First-principles data

Task: estimate the r2SCAN meta-GGA result for Sc2TiO5 (space group Cmc21).
Answer: max. polar LO freq. 857 cm^-1

Task: estimate the r²SCAN+U and HSE06 result for Ni15Ti4O24 (space group P-3m1).
Answer: max. polar LO freq. 799 cm^-1

Q: What does r²SCAN and r²SCAN+rVV10 give for Sr$_{3}$CaSb$_{2}$S (space group Immm)?
A: The max. polar LO freq. is 407 cm^-1.

Q: What does r²SCAN+rVV10 and HSE06 give for Cs2PuO2Cl4 (space group C2/m)?
A: The max. polar LO freq. is 964 cm^-1.

Q: What does r²SCAN and HSE06 give for melanothallite (Cu$_{2}$OCl$_{2}$)?
A: The max. polar LO freq. is 585 cm^-1.

Task: estimate the r2SCAN meta-GGA result for strontium nitride bromide (space group R$\bar{3}$m).
Answer: max. polar LO freq. 439 cm^-1

Q: What does r2SCAN meta-GGA give for BeCdGe$_{2}$As$_{4}$ (space group I$\bar{4}$)?
A: The max. polar LO freq. is 473 cm^-1.

Task: estimate the r2SCAN meta-GGA result for BaScSe$_{2}$F (space group P4/mmm).
Answer: max. polar LO freq. 438 cm^-1

Q: What does PBEsol+U give for BaFeF$_{4}$ (space group Cmc2$_{1}$)?
A: The max. polar LO freq. is 501 cm^-1.

Q: What does PBEsol+U give for Cs$_{3}$MnO$_{3}$ (space group P$\bar{1}$)?
A: The max. polar LO freq. is 599 cm^-1.

Task: estimate the r2SCAN meta-GGA result for α-zirconium tungstate.
Answer: max. polar LO freq. 1036 cm^-1

Q: What does r2SCAN meta-GGA give for ZnAu$_{2}$F$_{8}$ (space group P2$_{1}$/c)?
A: The max. polar LO freq. is 649 cm^-1.